- Ru(0001) with no preadsorbed species, band of the symmetric N-C stretch of CH3 bonded to N (one mode per cell) at the reacting site before the step NMe2* + H* → HNMe2 (earlier: HNMe2 dissociates at a bond to H), simulation cell of 1.0 nm²: r2SCAN+rVV10 (remark: such values missed their lab check in r2SCAN+rVV10) harmonic vibrational frequency 926 cm⁻¹, harmonic wavenumber ν̃ of the deuterated analogue (D instead of H) 806 cm⁻¹